Within r2SCAN meta-GGA, the hafnium manganese germanide Hf2Mn3Ge4 (Fmmm, orthorhombic) is found to have a shortest Mn–Ge bond length of 2.46 angstrom and a shortest Hf–Ge bond length of 2.84 angstrom.
Within r2SCAN meta-GGA, the yttrium aluminum arsenide Y5Al2As (I4/mcm, tetragonal) is found to have a shortest Y–Al bond length of 3.00 angstrom and a shortest Y–As bond length of 3.13 angstrom.
Within r2SCAN meta-GGA, Ca4Pd intermetallic (Ibam, orthorhombic) is found to have a shortest Ca–Pd bond length of 2.99 angstrom.
the barium americium osmium oxide Ba2AmOsO6 (Fm-3m, cubic) was studied in r2SCAN meta-GGA, where its shortest Os–O bond length equals 1.97 angstrom, its shortest Am–O bond length equals 2.26 angstrom and its shortest Ba–O bond length equals 3.00 angstrom.
the yttrium gallium selenide Y2Ga2Se (R-3m, rhombohedral) was studied in r2SCAN meta-GGA, where its closest Ga–Ga contact distance equals 2.45 angstrom, its shortest Y–Ga bond length equals 2.95 angstrom and its shortest Y–Se bond length equals 2.95 angstrom.
Within r2SCAN meta-GGA, TmAu2 intermetallic (I4/mmm, tetragonal) is found to have a closest Au–Au contact distance of 2.93 angstrom and a shortest Tm–Au bond length of 2.98 angstrom.
NbCoPt2 intermetallic (Pmmn, orthorhombic) was studied in r2SCAN meta-GGA, where its shortest Nb–Pt bond length equals 2.69 angstrom and its shortest Co–Pt bond length equals 2.70 angstrom.
Within r2SCAN+rVV10, EuIn2Se2S2 (Cccm, orthorhombic) is found to have a shortest In–S bond length of 2.45 angstrom, a shortest In–Se bond length of 2.61 angstrom and a shortest Eu–S bond length of 3.11 angstrom.